Computed values

orthorhombic VRuPtAu (space group Pmmm, orthorhombic), (100) in-plane biaxial strain of +3% | rev-vdW-DF2 | D(E) averaged from about 0.2 eV below to about 0.2 eV above E$_F$: 0.998 states/eV per atom | average band velocity magnitude at E$_F$: 2.675 10⁵ m/s | spin polarization near E$_F$: 46.50 % | maximum local spin moment: 0.811 Bohr magnetons | total energy per atom referenced to zero strain: 22.73 meV per atom | mean biaxial stress (tension positive): 7.745 GPa
V2Au (space group C2/m), -0.8% uniaxial strain along [001] | optB86b-vdW | D(E) averaged from about 0.2 eV below to about 0.2 eV above E$_F$: 1.015 states/eV per atom
tetragonal CaZnGeH (space group P4/nmm, tetragonal) | r2SCAN | D(E) averaged from about 0.2 eV below to about 0.2 eV above E$_F$: 0.272 states/eV per atom
tetragonal Zr$_3$Cu$_2$ (space group I4/mmm, tetragonal), external pressure of 4 GPa | SOGGA11 | D(E) averaged from about 0.2 eV below to about 0.2 eV above E$_F$: 0.811 states/eV per atom
cubic Mo$_6$PtIr (space group Pm-3, cubic) | LDA (VWN) | D(E) averaged from about 0.2 eV below to about 0.2 eV above E$_F$: 1.205 states/eV per atom
ZnZr6Sn (space group P-6m2) | LDA | D(E) averaged from about 0.2 eV below to about 0.2 eV above E$_F$: 0.862 states/eV per atom
IrCu2Al3 (space group P-3m1) | HSE03+SOC | D(E) averaged from about 0.2 eV below to about 0.2 eV above E$_F$: 0.226 states/eV per atom
tetragonal In$_2$PtAg (space group P4/mmm, tetragonal) | r2SCAN+SOC | D(E) averaged from about 0.2 eV below to about 0.2 eV above E$_F$: 0.277 states/eV per atom